DFT results

Formula, Symmetry, System, Method, Remark, Result
barium nickelate (11-20) covered by zinc thioaluminate (100), -, -, r2SCAN+rVV10, -, work of separation per unit area 1.14 J/m^2; smallest cross-interface atomic separation 1.92 angstrom; potential step due to the interface dipole 2.01 eV
IrCuB, Fdd2, -, r2SCAN, -, main component Vzz of the EFG tensor at Ir 18.0 ×10²¹ V/m²; quadrupole asymmetry parameter for iridium 0.95; magnitude of CQ(Ir) 356 MHz; highest Ir NQR frequency 203 MHz
ZrMnCoSi2, I-4m2, -, r2SCAN + SOC, -, MAE/V -0.57 MJ/m³; MAE -0.13 meV per magnetic atom
Sc3Zr2, R-3m, -, r2SCAN, -, quadrupole asymmetry parameter for zirconium 0.00
ZrCoPtIn, F-43m, -, r2SCAN + SOC, -, Pt orbital magnetic moment (spin quantization axis along c) 0.021 μB
LiSr2Si3, Fddd, -, r2SCAN + SOC, "The undoped crystal's own electrons and holes change the coefficient by 10 μV/K or more up to 10²⁰ per cm³ at 300 K, up to 10²⁰ at 600 K and up to 10²¹ at 900 K, and the second set's often at heavier doping and lower temperature too. Those values, of which some even have their sign reversed, hang on the gap, and on giving electrons and holes the same relaxation time. r2SCAN usually makes a gap too narrow", undoped thermopower at 600 K with ∇T along b -1 μV/K
Y2MnRu3, R-3m, -, r2SCAN, -, Pugh ratio (K/G) 4.85
Ba3InRu2O9, P63/mmc, "neutral Ru vacancy, Ru-rich", r2SCAN, -, defect formation energy (no ionic relaxation) 8.85 eV
zinc silicon arsenide (101) covered by cobalt digermanide (110), -, -, r2SCAN+rVV10, -, potential step due to the interface dipole -0.02 eV
Li8N2Te, I41md, "O_{N}, growth conditions giving the lowest defect formation energy", r2SCAN with HSE06 band edges, -, formation energy at the VBM for charge state +1 -1.00 eV
BaRuB, P4/nmm, -, r2SCAN+rVV10, -, net spin moment 0.00 μ_B/atom
Ca2NbO4, Pbam, -, r2SCAN, -, formation energy per atom -3.09 eV/atom